DFT (PBE) predicts that Ba2ZrTiSe6 in Pmm2 has a crystal density of 5.249 g cm⁻³, a nearest-neighbor distance averaged over all atoms of 2.732 Å, a cell parameter a of 5.186 Å, a unit-cell edge length b of 10.26 Å, a c of 5.280 Å and a mean radius of the first coordination shell around the selenium site of 2.582 Å.